{"formula": "AgNCO", "sg": "#63", "xc": "LDA", "remark": "doubtful: it relaxed to a cell whose proportions differ from the given one's by over 8%; without LO-TO splitting", "ω_max(Γ) [cm^-1]": 2168}
{"formula": "Mn2SnS4", "sg": "#65", "xc": "LDA", "net magnetic moment μ [Bohr magnetons per atom]": 0.00}
{"formula": "NbRuCuAl", "sg": "#216", "xc": "HSE06", "remark": "without LO-TO splitting", "ω_max(Γ) [cm^-1]": 283}
{"formula": "ZrMn2", "sg": "#139", "xc": "WC", "computed E_gap [eV]": 0.00}
{"formula": "cesium trifluoride", "sg": "#166", "xc": "WC", "formation energy from the elements [eV per atom]": -1.48}
{"formula": "OsIr7", "sg": "Fm-3m", "xc": "HSE06", "remark": "without LO-TO splitting", "ω_max(Γ) [cm^-1]": 200}
{"formula": "Ag2ZnSiS4", "sg": "#121", "xc": "PET-OMAD-S (machine-learned potential)", "Voigt–Reuss–Hill shear modulus [GPa]": 22.76, "Young's modulus (Voigt–Reuss–Hill average) [GPa]": 61.57, "elastic stiffness c11 [GPa]": 84.67, "elastic stiffness c12 [GPa]": 58.42, "elastic stiffness c13 [GPa]": 60.35, "elastic stiffness c33 [GPa]": 101.2}
{"formula": "TaSi", "sg": "#109", "xc": "HSE06", "min. optical phonon freq. at Γ (imag. as negative) [cm^-1]": 98.00}